r2SCAN meta-GGA gives Ta2PtC (P63/mmc) an enthalpy of formation of -0.67 eV per atom.
r2SCAN meta-GGA predicts that Zn2PdO3 (P42/mmc) has an enthalpy of formation of -1.26 eV per atom.
r2SCAN+rVV10 predicts that Ag3TaSe2S2 (Pmn21) has an enthalpy of formation of -0.45 eV per atom.
Measurements on AgOCN (P21/m) find a formation enthalpy of -21.2 kcal/mol (cyanate, single crystal). rev-vdW-DF2 predicts that AgOCN (silver cyanate) (P21/m) has an enthalpy of formation of -0.27 eV per atom.
As measured, HfO2 (monoclinic, P21/c) has a formation enthalpy of -1144.7 kJ/mol, or -3.9547 eV/atom (298 K). PBE0 predicts that HfO2 (hafnium oxide) (C2/m) has an enthalpy of formation of -3.59 eV per atom.
r2SCANh gives CdMnIn4O8 (F-43m) an enthalpy of formation of -1.79 eV per atom.
DFT (PBEsol) predicts that MgNiGe (P4/nmm) has an enthalpy of formation of -0.37 eV per atom.
r2SCAN meta-GGA predicts that Ba3ReN3 (P63/m) has an enthalpy of formation of -0.83 eV per atom.
r2SCAN meta-GGA gives Na2BiSbSe4 (P21/c) an enthalpy of formation of -0.79 eV per atom.
r2SCAN+rVV10 gives Ir4GaGe3 (R3) an enthalpy of formation of -0.21 eV per atom.
r2SCAN meta-GGA gives Re8CuSi5 (P4/mmm) an enthalpy of formation of -0.15 eV per atom.
r2SCAN+rVV10 predicts that ZnBe4Te5 (I-4m2) has an enthalpy of formation of -0.46 eV per atom.
r2SCAN meta-GGA predicts that MnFeNi2B3 (Pnma) has an enthalpy of formation of -0.30 eV per atom.
r2SCAN+rVV10 predicts that Zr2BeGeTe (Pmmn) has an enthalpy of formation of -0.88 eV per atom.
r2SCAN+U predicts that MgNi10V2O16 (R-3m) has an enthalpy of formation of -1.59 eV per atom.
r2SCAN meta-GGA gives CaCuPt2O6 (Cmmm) an enthalpy of formation of -1.26 eV per atom.
r2SCAN meta-GGA predicts that BaMg3Zn2 (P6/mmm) has an enthalpy of formation of -0.13 eV per atom.
r2SCAN meta-GGA predicts that ZnBe26O27 (F-43m) has an enthalpy of formation of -2.90 eV per atom.
r2SCAN meta-GGA predicts that CdSbAs (Pna21) has an enthalpy of formation of -0.09 eV per atom.
r2SCAN meta-GGA gives SrCaZnP2 (Cmc21) an enthalpy of formation of -1.11 eV per atom.
As measured, TiO2 (phase not stated) has a formation enthalpy of -944.7 kJ/mol (298 K). r2SCAN meta-GGA gives TiO2 (titanium dioxide) (C2) an enthalpy of formation of -3.25 eV per atom.
r2SCAN+rVV10 predicts that GaGeAsSe (P63mc) has an enthalpy of formation of -0.36 eV per atom.
r2SCAN+U predicts that SrVF5 (P21/c) has an enthalpy of formation of -3.67 eV per atom.
r2SCAN meta-GGA predicts that Ca4MgHgAs4 (P21) has an enthalpy of formation of -1.14 eV per atom.